Compound; Symmetry; System; Method; Remark; Formation enthalpy [eV]
In2AlN3; P3m1; neutral indium vacancy (VIn) (site 1 of 2), 24-atom supercell, referenced to the pure elements; LAK; doubtful: it includes the strain energy of another functional's geometry; 6.26
phenacite-type Ge3N4; -; neutral nitrogen vacancy (VN) (site 1 of 2), 42-atom simulation cell, Ge-rich chemical potentials; PET-OMat-S (machine-learned potential); -; 2.13
LiPtAl2; Fm-3m; neutral aluminum-on-platinum antisite (AlPt), 32-atom supercell, referenced to the pure elements; PBEsol; doubtful; 3.35
CrVS4; P-6m2; neutral chromium-on-vanadium antisite (Cr_{V}), 24-atom supercell, referenced to the pure elements; PBE+D3(BJ); -; 0.50
LiNbO3-type LiTaO3; -; neutral oxygen vacancy (VO), 40-atom supercell, referenced to the pure elements; WC; doubtful: it includes the strain energy of another functional's geometry; 6.90
Co2PtPdSi4; Pm; neutral Pt-on-Co antisite (next to 2 Co, 2 Pd and 6 Si), 32-atom cell, from the pure elements; MACE-MPA-0 (machine-learned potential); -; -0.21
In3PAs2; P3m1; neutral arsenic vacancy (VAs) (site 2 of 2), 24-atom supercell, referenced to the pure elements; PBEsol; doubtful; 2.34
Ge7C; P-3m1; neutral germanium self-interstitial (Ge_{i}), 48-atom simulation cell, Ge-rich chemical potentials; PBE; doubtful: it includes the strain energy of another functional's geometry; -0.10
rocksalt PbS; -; neutral sulfur-on-lead antisite (SPb), 32-atom simulation cell, S-rich chemical potentials; PBEsol; -; 1.75
MoAlB MAB phase; -; neutral molybdenum vacancy (VMo), 30-atom supercell, referenced to the pure elements; r²SCAN; -; 2.85
ScTaB4; Pmmm; neutral carbon interstitial (C_{i}), 24-atom supercell, referenced to the pure elements; PET-MAD-S 1.6 (machine-learned potential); -; 4.93
InGa3Al2N6; Cm; neutral nitrogen vacancy (VN) (next to 1 Al and 3 Ga), 24-atom supercell, referenced to the pure elements; MACE-MPA-0 (machine-learned potential); -; 3.75